r²SCAN gives O diffusion along the Σ7 (21-30)[0001] symmetric tilt grain boundary in hcp Ru (remark: this method missed its lab check) a total activation energy for diffusion along [0001] of 0.70 eV, a total activation energy for diffusion along [4-510] of 2.26 eV, an activation energy difference relative to bulk diffusion, along the easiest direction of -0.43 eV and a Qgb,min − Q_bulk + E_seg of -2.48 eV. rev-vdW-DF2 predicts that Mn diffusion in bulk Cu (remark: the same calculation in r2SCAN missed its lab check) has a sum of migration energy and any defect formation energy of 1.80 eV.